Calculated properties

cluster of 6 Mo atoms on the bare GaN(10-10) surface, lowest form found, unreacted with the surface by HSE06+D3(BJ)//r²SCAN+rVV10 (remark: the same calculation in r2SCAN+rVV10 missed its lab check; a larger cell may hold a lower, longer shape; rests on an intact structure that is metastable against reacting with the surface; the program warned about an electronic state; the flat form isn't level) → energy to split into adsorbed clusters of 4 and 2 atoms 2.07 eV
near-interface regular In–O bond, a-Al2O3 on a-InGaZnO4, 2.0 Å into the amorphous InGaZnO4 from interface 1, total charge 0, reaction: In-O + H2O → In-OH + H-O by HSE (remark: one path at one site in one model; the bonds that change differ from those named; not checked against measurements) → energy of the initial state relative to the neutral site alone and H2O in the gas 0.12 eV, energy of the transition state relative to the neutral site alone and H2O in the gas 0.41 eV, energy of the final state relative to the neutral site alone and H2O in the gas -0.04 eV
AsGa (F-43m), Si replacing As at the coherent twin interface with (111) twin plane, a rotation twin, charge -1, relative to its site in the bulk on the polar fault's lower-energy side by HSE06 on r²SCAN geometries (VASP) (remark: not checked against measurements; uncertain by about 0.005 eV from the potential step across the fault) → site energy (1.2 Å from the fault's middle towards the cation face, in hexagonal stacking) 0.018 eV, site energy (2.1 Å from the fault's middle towards the anion face, in cubic stacking) 0.005 eV, site energy (4.5 Å from the fault's middle towards the cation face, in cubic stacking) 0.000 eV
gas-phase dissociative electron capture by Pt(OAc)2 to give OAc and the rearranged Pt(OAc)⁻ anion by PBE0-D3(BJ)//ωB97X-D3(BJ) (remark: not checked against measurements) → thermochemical threshold energy at 0 K 2.59 eV
one Ne atom on free-standing pristine monolayer 1T-PtSe2 by HSE06-D3(BJ) on r²SCAN+rVV10 geometries (remark: r2SCAN+rVV10 missed its lab check on the few such cases measured) → adsorption energy (in its physisorption well, negative if bound) -0.042 eV
Ni3InN (Pm-3m), r2SCAN structure by r²SCAN with spin–orbit coupling + Boltzmann transport with a constant relaxation time (remark: the same calculation in r2SCAN missed its lab check on Hall coefficients for a constant mean free path) → ordinary weak-field Hall coefficient at 295 K (negative if electron-like) 7.94 ×10⁻¹⁰ m³/C
H_i in a-In-Ga-O (In:Ga = 1:1), 180-atom sample no. 3, Fermi level at the conduction band minimum, against ½H2 by r²SCAN (remark: a learned potential made the glass; not checked against measurements) → formation energy at the most stable site (charge +1) -1.29 eV, formation energy at the most stable site (charge -1, counting only the hydride at -1) 1.15 eV
otherwise H-terminated 1 ML Ge on Si(001)-(2×1), reaction B2H6(g) → BH3* + BH3(g) (dissociative adsorption) at the two atoms of one dimer (bare Ge and bare Ge), 2.36 nm² cell by r²SCAN+rVV10 (remark: the saddle covers only part of the step) → B-Ge distance at the transition state (a bond that the reaction forms) 2.53 Å, B-B distance at the transition state (a bond that the reaction breaks) 1.88 Å, B-H distance at the transition state (a bond that the reaction breaks, shorter of two) 1.34 Å, B-H distance at the transition state (a bond that the reaction breaks, longer of two) 1.76 Å, lower bound on the transition state's imaginary frequency 342 cm-1
F/NH-terminated β-Si3N4(0001) (6.0 F/nm², 6.0 NH/nm²), ligand transfer F* + Al(CH3)3 → CH3* + AlF(CH3)2, which hands CH3 to a top Si atom (originally bonded to 3 N and 1 F), 1.50 nm² cell by HSE06-D3(BJ)//r²SCAN+rVV10 (remark: not checked against measurements) → adsorption energy before reaction (negative if bound) -0.76 eV, reaction energy (from the separated reactants to the separated products) -0.46 eV, reaction energy (from the separated reactants to the adsorbed products, before desorption) -1.02 eV, desorption energy of the gaseous product 0.56 eV
ordered Hf0.5Zr0.5O2 (Pc), H interstitial migration, an ordered alloy, path: the lowest for long-range travel along one line, charge -1 by GGA-PBEsol (remark: not checked against measurements) → migration barrier 0.73 eV
gaseous TaCl5(NMe3), name: pentachloro(trimethylamine)tantalum by ωB97M-V//ωB97X-D3(BJ) → Cl 3p share of the orbital emptied by vertical ionization 100 %, root-mean-square radius of the orbital emptied by vertical ionization 2.3 Å
fcc Cu(111)/Si/fcc Cu(111) junction with 7.5 Si atoms per nm², listed from the bottom up, close-packed rows parallel, the two leads twinned by LAK + Landauer transport (remark: the same calculation in r2SCAN missed its lab check on sharp joins of pure metals; an idealized interface; a lower structure may exist) → specific resistance 0.309 fΩ m², mean electron reflection probability 25.7 %, Landauer conductance per area 0.8308 ×10¹⁵ S/m²
the transition state in the aqueous cleavage of the Ti-N bond of Ti(OOH)(OH)2-NHTi(OH)3 (a cluster model of titanium nitride in peroxide) by water, 3 further explicit waters, in pure water, hydrolysis; at this point: Ti-O forms, Ti-N breaks and H transfer by B3LYP-D4/C-PCM → Ti-N distance (bond to the leaving group) 3.022 Å, magnitude of the imaginary frequency 89 cm-1, Ti-O distance (forming bond) 2.095 Å, angle between the forming bond and the bond to the leaving group 87 degrees
a 4-atom Cu cluster on monolayer MoTe2, lowest form found, unreacted with the surface by GGA-PBEsol (remark: the same calculation in r2SCAN+rVV10 missed its lab check) → binding energy per atom against isolated adatoms (positive if bound) 0.66 eV, energy to detach one atom as an isolated adatom 1.07 eV, energy per atom relative to the bulk metal 1.67 eV, binding energy per atom against free atoms (positive if bound) 2.41 eV, energy to split into adsorbed clusters of 2 and 2 atoms 1.24 eV
vacuum-separated HfO2 (111) slab containing 5 cation planes and constructed from the non-centrosymmetric orthorhombic structure (space group Pca2_1), polar axis c, with 1 NH3 taken up on each face per 45 Å² cell by r²SCAN+rVV10 (remark: not checked against measurements) → mean bond length in cation layer 1 (counted from the polarization's positive face) 2.109 Å, mean bond length in cation layer 2 (counted from the polarization's positive face) 2.122 Å, mean bond length in cation layer 3 (counted from the polarization's positive face) 2.122 Å, mean bond length in cation layer 4 (counted from the polarization's positive face) 2.124 Å, mean bond length in cation layer 5 (counted from the polarization's positive face) 2.121 Å
gaseous tricarbonyl(nitrosyl)cobalt (Co(CO)3(NO)), N atom (bonded to O and Co), isolated molecule by PBEsol ΔSCF on r²SCAN+rVV10 geometries → core-level N 1s binding energy (from the vacuum level, calibrated to one measured line) 408.57 eV, core-level N 1s binding-energy shift (relative to N bonded to 3 H in gaseous NH3) 3.05 eV
amorphous InGaZnO4 of low density (5.24 g/cm³), O atom (neighbours Ga at 1.93 Å (which has 5 O), Zn at 1.97 Å (4 O), In at 2.18 Å (5 O), In at 2.34 Å (4 O); 4.65 Å from the defect) at an O vacancy holding one H (charge 0; as H on metal; the missing O was bonded to 1 In, 1 Ga and 1 Zn; nearest metals Ga at 1.7 Å, Zn at 1.9 Å, Zn at 2.9 Å, In at 3.1 Å and In at 3.6 Å) by LAK on r²SCAN geometries (remark: a learned potential made the glass; it may ionize in a larger cell) → net s spin on the atom (in its PAW sphere) 0.006 electrons, net p spin on the atom (in its PAW sphere) 0.036 electrons
EtI adsorbed on α-cristobalite SiO2(101) with 2.4 OSiMe3 and 2.4 OH per nm², coverage 0.61 per nm², intact by ωB97M-V//r²SCAN+rVV10 (remark: not checked against measurements; one of several forms of this termination) → adsorption energy (negative if bound) -0.49 eV
LiNi2Si (Fm-3m) by r²SCAN with spin–orbit coupling (remark: not checked against measurements) → product ρλ of resistivity and mean free path (constant mean free path) 6.34 ×10⁻¹⁶ Ω m²
(2×2)-O_fcc/Ir(111) at θ_O = 0.25, O atom (bonded to H and C, and to Ir of the surface) of intact adsorbed hexafluoroacetylacetone (enol), coverage 0.98 per nm² by PBEsol ΔSCF on r²SCAN+rVV10 geometries (remark: its lab check passed, but had no case like this; a bond of the surface opens) → core-level O 1s binding energy (from the Fermi level, calibrated to one measured line) 532.70 eV
dissociative electron attachment to gas-phase GeFCl3 yielding GeCl3⁻ + F by B2GP-PLYP-D3(BJ)//ωB97X-D3(BJ) (remark: not checked against measurements) → thermochemical threshold energy at 0 K 1.27 eV
wurtzite GaN co-doped with Be (8.33% of cation sites) and Sn (8.33% of cation sites), stress-free, one quasi-random Ga40Be4Sn4N48 cell by HSE (remark: this method missed its lab check) → theoretical band gap (counting any defect levels) 2.6 eV
gaseous Rh(iPr-amd)⁻, quartet, anion of: (N,N'-diisopropylacetamidinato)rhodium by r²SCAN-D4//ωB97X-D3(BJ) (remark: the doublet is spin-contaminated, so the true gap may differ much; a ground state's spin is unsure) → electronic energy of the doublet relative to the quartet 0.00 eV
tetragonal (P42/nmc) HfO2 with Gd on 6.25% of the cation sites and compensating vacancies on 1.56% of the O sites, clamped to the polar phase's (001) plane at 0% biaxial strain, in its own lowest orientation, one quasi-random Hf30Gd2O63 cell by r²SCAN (remark: not checked against measurements; the tetragonal cell is distorted, and is tetragonal only on average) → shortest edge of the pseudocubic cell 5.049 Å, middle edge of the pseudocubic cell 5.106 Å, longest edge of the pseudocubic cell 5.267 Å